crystal, symmetry, case, method, remark, formation energy [eV]
HfTaTi2Se8 (hafnium tantalum titanium selenide), #8, "neutral hydrogen at an interstitial site, 36-atom supercell, referenced to the pure elements", MACE-MPA-0 (machine-learned potential), doubtful: it includes the strain energy of another functional's geometry, 0.67
Mo2Ir3B5 (molybdenum iridium boride), #44, "neutral carbon at an interstitial site, 50-atom supercell, referenced to the pure elements", HSE, doubtful: it includes the strain energy of another functional's geometry, 3.37
TiPdGe (titanium palladium germanide), #187, "neutral germanium-site vacancy, 36-atom supercell, referenced to the pure elements", revTPSS, doubtful: it includes the strain energy of another functional's geometry, 3.36
Rh-Al compound Rh3Al, #127, "neutral rhodium-site vacancy (13-fold site), 32-atom supercell, Al-rich conditions", MACE-MPA-0 (machine-learned potential), -, 1.00
WTiMo2Se8 (tungsten titanium molybdenum selenide), #25, "neutral molybdenum self-interstitial, 24-atom supercell, referenced to the pure elements", HSE, doubtful: it includes the strain energy of another functional's geometry, 2.76
Ga4N2PAs, #6, "neutral phosphorus-site vacancy, 32-atom supercell, referenced to the pure elements", HSE, doubtful: it includes the strain energy of another functional's geometry, 0.96
Ba-Ag-Cu compound Ba2AgCu, #2, "neutral silver-site vacancy, 32-atom supercell, referenced to the pure elements", r²SCAN, -, 0.79
HfTa2C2 (hafnium tantalum carbide), #71, "neutral tantalum-site vacancy, 35-atom supercell, referenced to the pure elements", r²SCAN, -, 4.61
Ti6Cu5Al, P4mm, "neutral Cu vacancy (site 1 of 5), 48-atom cell, from the pure elements", r2SCAN+rVV10, -, 1.39
Sc-Pt-Pd compound ScPtPd2, #123, "neutral scandium-site vacancy, 32-atom supercell, referenced to the pure elements", r2SCAN+SOC, doubtful: it includes the strain energy of another functional's geometry, 5.18
Ga5As4Sb, #119, "neutral antisite gallium on the arsenic sublattice (site 2 of 2), 30-atom supercell, referenced to the pure elements", GGA-PBEsol, -, 1.73
Cd2HgS3, Cm, "neutral S vacancy (site 4 of 6), 36-atom cell, from the pure elements", HSE, doubtful: it includes the strain energy of another functional's geometry, 1.97
Ga4P3Sb, #121, "neutral antisite gallium on the phosphorus sublattice (site 2 of 2), 32-atom supercell, referenced to the pure elements", GGA-PBEsol, doubtful, 1.74
Ti3Ni4Ge2Si2, #12, "neutral hydrogen at an interstitial site, 33-atom supercell, referenced to the pure elements", HSE, doubtful: it includes the strain energy of another functional's geometry, 0.83
Rb2NiBr4Cl2, #139, "neutral nickel self-interstitial, 36-atom supercell, referenced to the pure elements", SOGGA, doubtful: it includes the strain energy of another functional's geometry, -0.47
Sr3Ta2TiO9 (strontium tantalum titanium oxide), #164, "neutral antisite titanium on the strontium sublattice (site 2 of 2), 45-atom supercell, referenced to the pure elements", HSE, doubtful: it includes the strain energy of another functional's geometry, 3.33
Ta-Nb-Mo-Rh compound TaNbMoRh, #216, "neutral antisite rhodium on the niobium sublattice, 32-atom supercell, referenced to the pure elements", OFR2, doubtful: it includes the strain energy of another functional's geometry, 0.24
Ba2Pt3CuGe4 (barium platinum copper germanide), #115, "neutral antisite germanium on the platinum sublattice (5-fold site), 30-atom supercell, referenced to the pure elements", HSE, doubtful: it includes the strain energy of another functional's geometry, 1.03
Y-Ir-Zn compound Y8IrZn2, #2, "neutral zinc-site vacancy, 33-atom supercell, referenced to the pure elements", r²SCAN, -, 1.50
GaAl3As4 (gallium aluminum arsenide), #156, "neutral arsenic-site vacancy (site 4 of 8), 64-atom supercell, referenced to the pure elements", HSE, doubtful: it includes the strain energy of another functional's geometry, 4.26
Ga2Al3BN6, #146, "neutral boron-site vacancy, 48-atom supercell, referenced to the pure elements", MACE-MPA-0+D3(BJ) (machine-learned potential), -, 5.82
Pt3Ni5GeSi3, #6, "neutral silicon-site vacancy (next to 6 Ni and 3 Pt), 24-atom supercell, referenced to the pure elements", PET-OMat-S (machine-learned potential), -, 2.09
InGa5As3Sb3, #25, "neutral antimony-site vacancy (site 1 of 3), 24-atom supercell, referenced to the pure elements", r²SCAN, -, 2.18
Ta-Cr-Fe compound Ta2CrFe3, #166, "neutral antisite iron on the chromium sublattice, 24-atom supercell, referenced to the pure elements", r²SCAN, -, -0.66